When Mn2Co3Ge (R-3m) is calculated with r²SCAN, the compression modulus is 142 GPa.
We ran r2SCAN+U on RbAgNiF6 (F-43m) and found that its volume per atom is 14.9 Å^3/atom.
We ran r²SCAN on Zr3B4 (Immm) and found that its E_f is -0.87 eV atom⁻¹.
When NaMoAsS (Pm) is calculated with r2SCAN+rVV10, the volume per atom is 18.0 Å^3/atom.
We ran r2SCAN+U on Mn5Fe2O8 (P1) and found that its largest atomic magnetic moment is 4.20 μ_B, its saturation magnetization is 0.00 T and its energy change from FM to the most stable non-FM ordering is -125 meV per magnetic atom.
When Sr2NiN2 (I4/mmm) (double counting: following, bands: r2scan, kelvin: 600) is calculated with r2SCAN+DMFT at 600 K, the percentage of magnetic-ion-derived states at the poorer edge of the DMFT gap Eg, reported as 0 if Eg is zero or set by a wide band is 0.00 %.
When GeSi2N4 (P63/m) is calculated with r²SCAN, the magnetic moment per atom is 0.00 μB per atom.
When Cu2O(SeO4) (C2/c) is calculated with HSE06, the average altermagnetic spin splitting (HSE06) is 0.075 eV.
When Mg4(BH4)(BO3)2F (C2) is calculated with r2SCAN+rVV10, the E_f is -2.12 eV atom⁻¹.
When Na2CoAlO4 (P2/m) is calculated with r2SCANh, the E_f is -2.22 eV atom⁻¹.
When Fe8O9(OH)6 (C2) is calculated with r2SCAN+U+rVV10, the largest atomic magnetic moment is 3.96 μ_B, the saturation magnetization is 0.00 T and the energy change from FM to the most stable non-FM ordering is -188 meV per magnetic atom.
We ran r²SCAN on ZnInHfN3 (R3m) and found that its ρ_calc is 8.41 g/cm³, its E_hull (compound itself excluded from the hull) is 59 meV atom⁻¹ and its E_coh per atom is 4.86 eV atom⁻¹.